First-principles data

S at the O position in ditin trioxide in R-3 was studied in r²SCAN+rVV10 with HSE06 band edges, where its luminescence band width at room temperature for capture of a hole by the defect with charge -2 equals 0.57 eV.
Within r²SCAN with HSE06 band edges, B at the N position in beta-trisilicon tetranitride (crystallographic site 2c: x/a = 1/3, y/b = 2/3, z/c = 0.25) is found to have a luminescence band width at room temperature for capture of a hole by the defect with charge -1 of 0.67 eV.
Within r²SCAN with HSE06 band edges, an As-site vacancy in BaMgAsF in P4/nmm (remark: further charges may be stable) is found to have an emission linewidth at room temperature for electron capture by the +2 charge state of 0.38 eV.
Within r²SCAN+rVV10 with HSE06 band edges, As at the Se position in antifluorite disodium selenide is found to have a luminescence band width at room temperature for capture of a hole by the defect with charge -1 of 0.39 eV.
Within DD-RSH-CAM, interstitial Cl in anatase TiO2 in I41/amd is found to have a luminescence band width at room temperature for capture of a hole by the defect with charge -1 of 0.77 eV.
W on B's site in h-BN in P63/mmc was studied in hybrid DFT (HSE06), where its luminescence band width at room temperature for capture of a hole by the defect with charge 0 equals 0.66 eV.
N on P's site in RuSi4P4 in P1 (site 1a at 0.77 0.64 0.56) was studied in r²SCAN with HSE06 band edges (remark: further charges may be stable), where its luminescence band width at room temperature for capture of a hole by the defect with charge -2 equals 0.48 eV.
Nb at the Te position in beta-tellurium(IV) oxide was studied in r²SCAN+rVV10 with HSE06 band edges (remark: further charges may be stable), where its luminescence band width at room temperature for capture of a hole by the defect with charge -1 equals 0.54 eV.